First-principles data

[rev-vdW-DF2] TMSCl adsorbed on the clean Rh(111) surface, coverage 1.01 per nm², intact (remark: at best metastable, as a reacted form is lower in r2SCAN+rVV10): shortest bond from adsorbate Cl to surface Rh = 2.52 Å